Simulation summary

PBEsol gives C15 HfV2 in No. 227 a DOS within ~0.2 eV of EF of 2.122 states/eV per atom.

LDA gives YCoGe5 (yttrium cobalt germanide) in No. 123 a DOS within ~0.2 eV of EF of 0.599 states/eV per atom.

rVV10 predicts that HfVP2 (hafnium vanadium phosphide) in No. 44 has a DOS within ~0.2 eV of EF of 0.747 states/eV per atom, a mean Fermi velocity ⟨vF⟩ of 2.052 10⁵ m/s, a DOS spin polarization near EF of -24.95 % and a maximum spin magnetic moment on a single atom of 0.403 μ_B.

LDA gives Pb5GeSi2 in Cm (on the lattice of Sn5GeSi2) a DOS within ~0.2 eV of EF of 0.147 states/eV per atom.